Calculated properties

* RhZn₈(110) slab [I4/mmm], 11.5 Å film: DFT-r2SCAN workfunction 4.34 eV